Computed values

clean (1-102) face of Al2O3 in the alpha phase, C atom (bonded to 3 H and C) of intact adsorbed acetic acid, adsorbed at a surface density of 0.82 × 10¹⁴ per cm² by r2SCAN ΔSCF on r2SCAN+rVV10 geometries (remark: at best metastable, as a reacted form is lower) => core-level C 1s binding energy (from the vacuum level of the adsorbate-free surface, calibrated to one measured line) 290.50 eV
P-4m2 GaAlAs2 doped with 1.4×10²¹ cm⁻³ Cd (12.5% of the Ga sites), ordered alloy, periodic dopants in charge state q = 0, undoped lattice parameters from r2SCAN, w/o SOC by TASK on r2SCAN geometries (remark: not checked against measurements) => Fermi level below the valence band edge 0.248 eV, Fermi level below the conduction band edge 2.260 eV
ordered Hf0.5Zr0.5O2 (space group Pc, monoclinic), yttrium at the zirconium position next to lanthanum at the zirconium position, polar orthorhombic phase, Hf and Zr in alternate (001) planes, charge -1, spin 1/2, about C1 symmetry, nucleus: Zr with 7 O at 2.05 to 2.21 Å, 3.11 Å from the atom with the most spin by DD-PBE0 on HSE06 geometries (remark: this charge is never the stable one; the isotropic part is numerically unsure by about 3 MHz; the isotropic part lacks core polarization) => isotropic ⁹¹Zr hyperfine coupling a 4.41 MHz
pre-reaction complex of the gas-phase ligand exchange WBr5 + SiH2I2 → WBr4I + SiH2BrI, doublet spin state by PBE0-D3(BJ)//ωB97X-D3(BJ) (remark: not checked against measurements; strong spin-orbit coupling is left out) => enthalpy at 298 K relative to the separated reactants -14.5 kJ/mol
regular Ge-Ge bond near the GeO2/Ge(001) interface with an H atom added, distance from interface 1 into the Ge: 1.1 Å by r2SCAN meta-GGA (remark: one site in one model; the passivant doesn't stay bonded at the defect; not checked against measurements) => binding energy (positive if bound) relative to interstitial H 6.3 Å into the Ge (Fermi level at the VBM of Ge) 1.33 eV
wurtzite GaN (space group P6_3mc, hexagonal), oxygen at the nitrogen position next to iron at the gallium position, charge +1, spin 5/2, about Cs symmetry, nucleus: Ga with 4 N at 1.94 to 1.96 Å, 3.18 Å from the atom with the most spin, mean of 2 alike by DD-PBE0 on HSE06 geometries (remark: the isotropic part lacks core polarization) => isotropic ⁶⁹Ga hyperfine coupling a 7.10 MHz, axial ⁶⁹Ga hyperfine coupling b (A∥ = a + 2b) 1.25 MHz
gas-phase conversion of In(CH3O)2F to In(CH3O)3 via protonolysis by CH3OH with release of HF by collision-limit rate theory on ωB97M-V//ωB97X-D3(BJ) (remark: this method missed its lab check on rates; no saddle was found, and the real rate may be far lower) => log10 of an upper bound on the rate constant in cm³ molecule⁻¹ s⁻¹ (100 °C, high-pressure limit) -15.7, log10 of an upper bound on the rate constant in cm³ molecule⁻¹ s⁻¹ (200 °C, high-pressure limit) -14.6, log10 of an upper bound on the rate constant in cm³ molecule⁻¹ s⁻¹ (300 °C, high-pressure limit) -13.9, log10 of an upper bound on the rate constant in cm³ molecule⁻¹ s⁻¹ (400 °C, high-pressure limit) -13.4
rhombohedral LaAlO3 (space group R-3c), F on O's site next to Mg on Al's site, in its lowest form at each charge by HSEsol (remark: rough, as the host's stress is far from linear; the supercell may bias an open shell's anisotropy; not checked against measurements) => lowest principal value of the elastic dipole (positive if it expands the crystal) (charge +1, Fermi level at the valence band top) 2.7 eV, middle principal value of the elastic dipole (positive if it expands the crystal) (charge +1, Fermi level at the valence band top) 11.9 eV, highest principal value of the elastic dipole (positive if it expands the crystal) (charge +1, Fermi level at the valence band top) 13.7 eV
m-ZrO2, gallium at the zirconium position next to chlorine at the oxygen position, ground-state configuration in each charge state by r2SCAN meta-GGA (remark: one charge would lose its carrier to a band; not checked against measurements) => transition level above valence band (0/-2) 4.20 eV, pressure coefficient of the transition level's height above the valence band (0/-2) 9 meV/GPa, pressure coefficient of the transition level's depth below the conduction band (0/-2) -9 meV/GPa
Zn interstitial in a-Ta50N32O18, initially placed in the largest voids and relaxed, averaged over sites by RPBE on r2SCAN geometries (remark: not checked against measurements; a learned potential made the glass; the glass settled further at some sites) => solution energy (against bulk Zn) 1.28 eV
T-phase (P4mm) KNbO3 (001) layer between two grounded Rh (001) contacts, 16 cation planes terminated by NbO2 (bottom) and KO (top), fcc Rh strained to the film's in-plane lattice, abrupt, single domain, up-polarized state reached by spontaneous back-switching from down, planes numbered from the bottom electrode by r2SCAN+rVV10 (remark: not checked against measurements) => density of states at the Fermi level in cation plane 13 0.0037 per eV per cation, density of states at the Fermi level in cation plane 14 0.00034 per eV per cation, density of states at the Fermi level in cation plane 15 0.056 per eV per cation, density of states at the Fermi level in cation plane 16 0.045 per eV per cation
S on N's site with added H near the interface of Al2O3 on GaN(0001), depth 4.1 Å in the GaN, Ga-polar (0001) face against Al2O3, interface 1 by TASK (remark: one site in one model; one charge is only metastable; its depth differs with its charge; the same calculation in HSE06 missed its lab check) => transition level above valence band of GaN (+2/+1) 3.81 eV
gas-phase conversion of TiBr4 to Ti(PH2)Br3 via protonolysis by PH3 with release of HBr by ωB97X-D3(BJ) => Ti-P distance (new bond in the first product) 2.38 Å, Ti-P Mayer bond order (new bond in the first product) 1.16, Hirshfeld charge on the Ti in the first product 0.29 e, H-Br distance (new bond in the second product) 1.42 Å, H-Br Mayer bond order (new bond in the second product) 0.99
sliding parallel H-WTe2 bilayer (initial stacking AbA BcB, final stacking AbA CaC), registry given bottom first, anions in caps by rev-vdW-DF2 (remark: not checked against measurements; sensitive to the choice of valence shells) => interlayer binding energy 22.43 meV/Å², sliding barrier 21.51 meV per unit cell, sliding barrier per area 1.992 meV/Å², peak interlayer shear stress 496 MPa
InAl3P4 (space group P-43m), Rh on In's site, an ordered alloy by DD-RSH-CAM => zero phonon line (electron capture at charge 0) 1.42 eV, relaxation energy (electron capture at charge 0) 0.30 eV, mean phonon energy (electron capture at charge 0) 36 meV, lower bound on the Huang Rhys factor (electron capture at charge 0) 8.1, classical barrier to nonradiative capture (electron capture at charge 0) 1.06 eV, emission peak if radiative (electron capture at charge 0) 1.12 eV
tetragonal intermetallic Li2Sn5 (space group P4/mbm, tetragonal), geometry optimized at the r²SCAN level by LAK + Boltzmann transport with a constant relaxation time (remark: the same calculation in r2SCAN missed its lab check on Hall coefficients for a constant mean free path; a component's sign depends on the scattering that is assumed) => ordinary weak-field Hall coefficient at 295 K (negative if electron-like) (field along a) 0.410 ×10⁻¹⁰ m³/C, ordinary weak-field Hall coefficient at 295 K (negative if electron-like) (field along c) 0.350 ×10⁻¹⁰ m³/C, ordinary weak-field Hall coefficient at 295 K (negative if electron-like) (averaged over directions) 0.390 ×10⁻¹⁰ m³/C
trigonal vanadium nitride V2N (space group P-31m, trigonal), migration of the tantalum interstitial by PBEsol on r2SCAN geometries (remark: not checked against measurements) => energy of the true interstitial above the lowest form, where it takes a host atom's site 1.05 eV
amorphous indium gallium zinc oxide with an atomic ratio of In:Ga:Zn = 1:4:1, O atom (bonded to 1 In, 1 Ga and 1 Zn; 3.23 Å from the defect) at interstitial H (charge -1; as H on metal; nearest metals In at 1.8 Å, Ga at 2.2 Å, Ga at 2.5 Å, Ga at 2.7 Å and In at 2.8 Å) by r2SCAN meta-GGA (remark: such values missed their lab check; a learned potential made the glass; usually not the lowest form at this charge; includes a lasting rearrangement of the glass) => quadrupole coupling C_Q of ¹⁷O 4.74 MHz, field-gradient asymmetry η 0.60
monoclinic Ga2O3, osmium at the gallium position, at the Ga site with 6 O neighbors (average distance 2.00 Å), spin moment 2 μB in the +1 charge state and 1 μB in the 0 charge state by r2SCAN meta-GGA (remark: this method missed its lab check) => transition level above valence band (+1/0) 2.65 eV, transition level below conduction band (+1/0) 0.37 eV
α-quartz SiO2 (space group P3221), C on Si's site next to interstitial F, net spin 0 μB at charge +1 and 1 μB at charge 0 by HSE06 hybrid DFT (remark: the same atoms are lower as another defect; it has rearranged away from the named sites) => transition level above valence band (+1/0) 3.07 eV, transition level below conduction band (+1/0) 4.75 eV
bare Ag(111), ordered monolayer of the phosphonic acid C11H25O3P (R-PO(OH)2 → RPO3H* + ½ H2, R = undecyl), 3.47 molecules per nm², 1 per cell by optB88-vdW on rev-vdW-DF2 geometries (remark: not checked against measurements; noisy by about 0.05 eV) => work function of the uncoated surface 4.82 eV
a-InZnO (In:Zn = 2:1), O atom (bonded to 3 In and 1 Zn; 3.81 Å from the defect) at interstitial H (charge -1; as a hydroxyl; nearest metals Zn at 2.5 Å, Zn at 2.6 Å, Zn at 2.6 Å, In at 2.7 Å and In at 2.8 Å) by r2SCAN meta-GGA (remark: not checked against measurements; a learned potential made the glass; it may ionize in a larger cell; metals trap two of the electrons, and in HSE06 such forms are almost never as stable as charge +1; without the cell's charged background, about 0.2 eV higher per unit of positive charge; with the core hole its sign may differ) => initial-state O 1s binding-energy shift (relative to its element's mean in the defect-free film) -0.01 eV, initial-state O 1s binding-energy shift (relative to the same atom without the defect) 0.02 eV
β-Si3N4(0001) with respective NH2 and NH surface densities of 6.0 and 6.0 nm⁻², reaction N-H* + Ti(C5Me5)(OMe)3 → N-Ti(C5Me5)(OMe)2* + MeOH (first ligand exchange), A_cell = 1.50 nm² by transition-state theory on r2SCAN+rVV10 (remark: this method missed its lab check on barriers) => log10 of the rate constant of crossing the barrier in s⁻¹ (from the adsorbed state, 100 °C) -4.8, log10 of the rate constant of crossing the barrier in s⁻¹ (from the adsorbed state, 200 °C) -1.4, log10 of the rate constant of crossing the barrier in s⁻¹ (from the adsorbed state, 300 °C) 0.9, log10 of the rate constant of crossing the barrier in s⁻¹ (from the adsorbed state, 400 °C) 2.5
heavily tin-doped GaN (P63mc, 2.78% of the nitrogen replaced, 1.2×10²¹ dopant atoms/cm³), neutral dopants arranged periodically, fixed undoped r2SCAN cell, without spin-orbit interaction by LAK on r2SCAN geometries (remark: not checked against measurements) => share of the conduction band edge on Sn 1.0 %, spin splitting of the conduction band edge (minority minus majority) 0.018 eV